DFT results

TiI4 adsorbed on Si(100)-(2×1), with one H on each dimer atom, coverage 0.85 per nm², intact / rev-vdW-DF2//r²SCAN+rVV10 (remark: not checked against measurements) / Ead (negative values indicate attraction to the surface): -0.46 eV
Cr(acac)3 adsorbed on α-cristobalite SiO2(101) with 4.9 single silanols per nm², coverage 0.61 × 10¹⁴ cm⁻², molecular state / HSE06-D3//r²SCAN+rVV10 (remark: the same calculation in r2SCAN+rVV10 missed its lab check) / Ead (negative values indicate attraction to the surface): -1.49 eV
HNMe2 adsorbed on amorphous Al2O3 with 7.2 F per nm², coverage 0.90 × 10¹⁴ cm⁻², molecular state / rev-vdW-DF2//r²SCAN+rVV10 (remark: not checked against measurements; one small patch, and a learned potential made the glass; the surface is metastable, as it has a lower form) / Ead (negative values indicate attraction to the surface): -1.93 eV
W(NtBu)2(NMe2)2 adsorbed on bare monoclinic HfO2(-111), coverage 0.57 × 10¹⁴ cm⁻², molecular state / RPBE-D3//r²SCAN+rVV10 (remark: not checked against measurements) / Ead (negative values indicate attraction to the surface): -2.31 eV